Computed values

Fe2IrZn (P4/mmm) | LDA (remark: doubtful: it includes the strain energy of another functional's geometry) | formation energy 0.0 eV/atom
KBiNb2O6 (P4mm) | LDA (remark: doubtful: it includes the strain energy of another functional's geometry) | formation energy -2.5 eV/atom
triclinic CaMgTl₂BrCl₅ (No. 1) | PBEsol | formation energy -1.7 eV/atom
monoclinic ordered MgAl₁.₅Ga₀.₅O₄ (No. 8) | HSE06 | formation energy -2.8 eV/atom